DFT results

| formula | space group | theory | remark | formation energy [eV per atom] | lab value |
|---|---|---|---|---|---|
| H5NF2 | Imm2 | PET-MAD-S 1.6+D3(BJ) (machine-learned potential) | - | -1.14 | H5NF2 (solid, Pmna): formation enthalpy -191.9 kcal/mol (single crystal, 298 K) |
| chalcopyrite In0.5Ga0.5P | I-42d | MACE-MPA-0 (machine-learned potential) | - | -0.32 | - |
| Zr2RhZn | Fm-3m | LAK | doubtful: it includes the strain energy of another functional's geometry | -0.44 | - |
| NiSnSb | R-3m | PET-OMat-S (machine-learned potential) | - | -0.11 | - |